Computed values

formula, space group, case, method, remark, result
ScAg2NaCl6, R-3, -, r²SCAN, without LO-TO splitting, highest zone-center phonon 284 cm⁻¹
MgTl2SnS4, I-42m, -, rev-vdW-DF2, -, formation energy -0.75 eV per atom
Zn3Rh2La, P6/mmm, -, SevenNet-l3i5 (machine-learned potential), -, bulk modulus 117 GPa
Mg4CsPAs2, P4/mmm, +2% biaxial strain in the (100) plane, LDA, -, volume 25.6 Å³ per atom
Al4CuNi2, I4/mmm, on the lattice of Ni2CuZn4, LDA, -, magnetic moment 0.00 μB per atom
Ti2MoAl5, Pmmm, -, MS-PBEl, -, volume 15.7 Å³ per atom
InRh2Zn, Fm-3m, -, SG4, -, density of states within about 0.2 eV of the Fermi level 0.320 states/eV per atom; mean Fermi velocity 6.751 10⁵ m/s
AlLaSeS, Pm, -, MACE-MPA-0 (machine-learned potential), -, volume 24.2 Å³ per atom